Computed values

Cs2BaSrI6 [P2_1/m] by r²SCAN+rVV10 -> D_calc 4.40 g/cm^3, formation energy ΔEcp relative to the most competing phases 21 meV atom⁻¹, E_coh 3.37 eV atom⁻¹
PbMoCl6 [C2] by r²SCAN+U+rVV10 -> D_calc 3.86 g/cm^3, formation energy ΔEcp relative to the most competing phases 22 meV atom⁻¹
Ga2SnBr8 [C2/m] by rev-vdW-DF2 -> D_calc 3.97 g/cm^3, formation energy ΔEcp relative to the most competing phases 14 meV atom⁻¹
Y3Pt4Si4 [P-4m2] by r2SCAN meta-GGA -> D_calc 9.38 g/cm^3, formation energy ΔEcp relative to the most competing phases 36 meV atom⁻¹, E_coh 6.09 eV atom⁻¹, D(EF) 0.64 per eV per atom
Sr(OH)2 [Imm2] by r²SCAN+rVV10 -> D_calc 3.59 g/cm^3, formation energy ΔEcp relative to the most competing phases 154 meV atom⁻¹, E_coh 4.32 eV atom⁻¹
Li2LaLuSn2 [P-3m1] by r2SCAN meta-GGA -> D_calc 6.41 g/cm^3, formation energy ΔEcp relative to the most competing phases -10 meV atom⁻¹, E_coh 3.73 eV atom⁻¹, D(EF) 0.19 per eV per atom
Nb3N4 [I-43d] by r2SCAN meta-GGA -> D_calc 8.04 g/cm^3, formation energy ΔEcp relative to the most competing phases 359 meV atom⁻¹, E_coh 6.35 eV atom⁻¹, D(EF) 0.75 per eV per atom
Cs2Au5 [P6_3/mmc] by r2SCAN meta-GGA -> D_calc 10.18 g/cm^3, E_coh 2.87 eV atom⁻¹, D(EF) 0.252 per eV per atom